{"formula": "BaGeB₂S₆", "sg": "No. 1", "xc": "r2SCAN meta-GGA", "Bader volume averaged over Ba sites [Å3]": 26.5, "Bader volume averaged over Ge sites [Å3]": 12.9, "Bader volume averaged over B sites [Å3]": 3.9, "Bader volume averaged over S sites [Å3]": 25.2}
{"formula": "Ti₃ZnCN", "sg": "No. 164", "xc": "r2SCAN meta-GGA", "Bader volume averaged over Ti sites [Å3]": 9.3, "Bader volume averaged over Zn sites [Å3]": 21.3, "Bader volume averaged over C sites [Å3]": 12.7, "Bader volume averaged over N sites [Å3]": 11.5}
{"formula": "Pt₁₁Ga₅", "sg": "No. 10", "xc": "r2SCAN meta-GGA", "Bader volume averaged over Pt sites [Å3]": 17.0, "Bader volume averaged over Ga sites [Å3]": 10.3}
{"formula": "CoHPO4·H2O", "sg": "R-3", "xc": "r²SCAN+U", "Bader volume averaged over Co sites [Å3]": 9.4, "Bader volume averaged over H sites [Å3]": 1.7, "Bader volume averaged over P sites [Å3]": 2.8, "Bader volume averaged over O sites [Å3]": 15.0}
{"formula": "CrRh₄Zn₃", "sg": "No. 123", "xc": "r2SCAN meta-GGA", "Bader volume averaged over Cr sites [Å3]": 9.7, "Bader volume averaged over Rh sites [Å3]": 16.4, "Bader volume averaged over Zn sites [Å3]": 10.5}
{"formula": "LaCo2Zn2", "sg": "C2/m", "xc": "r2SCAN meta-GGA", "Bader volume averaged over La sites [Å3]": 23.2, "Bader volume averaged over Co sites [Å3]": 15.5, "Bader volume averaged over Zn sites [Å3]": 18.9}
{"formula": "Na₂NpF₆", "sg": "No. 150", "xc": "r²SCAN+U", "Bader volume averaged over Na sites [Å3]": 8.2, "Bader volume averaged over Np sites [Å3]": 14.8, "Bader volume averaged over F sites [Å3]": 13.5}
{"formula": "C28H26CuN4O6", "sg": "P-1", "xc": "r²SCAN+rVV10", "Bader volume averaged over N sites [Å3]": 13.4, "Bader volume averaged over H sites [Å3]": 6.0, "Bader volume averaged over Cu sites [Å3]": 12.3, "Bader volume averaged over C sites [Å3]": 9.9, "Bader volume averaged over O sites [Å3]": 16.1}
{"formula": "RbTl3Br8", "sg": "C2/m", "xc": "r²SCAN+rVV10", "Bader volume averaged over Rb sites [Å3]": 30.0, "Bader volume averaged over Tl sites [Å3]": 27.1, "Bader volume averaged over Br sites [Å3]": 39.9}
{"formula": "YAg₄Zn", "sg": "No. 12", "xc": "r2SCAN meta-GGA", "Bader volume averaged over Y sites [Å3]": 16.1, "Bader volume averaged over Ag sites [Å3]": 21.1, "Bader volume averaged over Zn sites [Å3]": 13.8}
{"formula": "La₅Sb₂As₂", "sg": "No. 64", "xc": "r²SCAN+rVV10", "Bader volume averaged over La sites [Å3]": 24.9, "Bader volume averaged over Sb sites [Å3]": 43.4, "Bader volume averaged over As sites [Å3]": 32.4}
{"formula": "SrAgZn₂", "sg": "No. 31", "xc": "r2SCAN meta-GGA", "Bader volume averaged over Sr sites [Å3]": 21.5, "Bader volume averaged over Ag sites [Å3]": 26.0, "Bader volume averaged over Zn sites [Å3]": 22.3}
{"formula": "Sr2ScTaO6", "sg": "P21/c", "xc": "r2SCAN meta-GGA", "Bader volume averaged over Sr sites [Å3]": 16.1, "Bader volume averaged over Sc sites [Å3]": 8.1, "Bader volume averaged over Ta sites [Å3]": 8.8, "Bader volume averaged over O sites [Å3]": 13.6}
{"formula": "Ca3CuGa3Sn2", "sg": "P-62m", "xc": "r2SCAN meta-GGA", "Bader volume averaged over Ca sites [Å3]": 14.3, "Bader volume averaged over Cu sites [Å3]": 20.1, "Bader volume averaged over Ga sites [Å3]": 23.2, "Bader volume averaged over Sn sites [Å3]": 35.4}
{"formula": "CaBe2Ge2-type PrNi₂As₂", "xc": "r2SCAN meta-GGA", "Bader volume averaged over Pr sites [Å3]": 19.2, "Bader volume averaged over Ni sites [Å3]": 13.1, "Bader volume averaged over As sites [Å3]": 19.1}
{"formula": "AuSb₃", "sg": "No. 65", "xc": "r²SCAN+rVV10", "Bader volume averaged over Au sites [Å3]": 24.3, "Bader volume averaged over Sb sites [Å3]": 25.8}